1. Fe5Si in Cmmm: DFT (PBEsol) K0 232 GPa
2. Ni₂Pt₅Co₂Fe in P2/m: EAM (force field) K0 221 GPa
3. ScYTe in P4/nmm: DFT (PBEsol) K0 75 GPa
4. Cu₃Ag₂Co₂ in C2/m: EAM (force field) (remark: doubtful: it relaxed to a cell whose proportions differ from the given one's by over 8%) K0 124 GPa
5. Ba4SnGeO8 in Pm: rigid-ion Morse (force field) K0 48 GPa
6. SnPb₃TeSSe₂ in C2/m: SevenNet-0 (machine-learned potential) K0 40 GPa
7. Hg3ZnSeTe3 in Pmm2: DFT (r2SCAN) K0 45 GPa
8. Pb7S6Te in R-3m: PET-MAD-S 1.6 (machine-learned potential) K0 53 GPa